DFT results

According to r2SCAN, the Ta3NiB3 (023) surface (Cmcm, No. 63) (nonmagnetic calculation) has a surface energy per unit area of 3.61 J m-2.